First-principles data

compound & space group & method & formation energy [eV per atom] \\
\hline
CsSc2S3 & P-3m1 & DFT-PBEsol & -1.8 \\
KYTe2 & R-3m & hybrid DFT (HSE06) & -1.6 \\
KTi2W2N5 & R-3m & DFT (r2SCAN) & -1.1 \\
GaAl3O6 & R3 & r2SCAN+rVV10 & -3.1 \\
Mg7TiO9 & P312 & hybrid DFT (HSE06) & -2.8 \\
Pt3Te & R-3 & r2SCAN+D4 & 0.0 \\
V5S8 & C2/m & DFT-PBEsol & -1.0 \\
Na7EuBe8SiO4(AsO4)7 & I-4 & DFT (r2SCAN) & -2.2 \\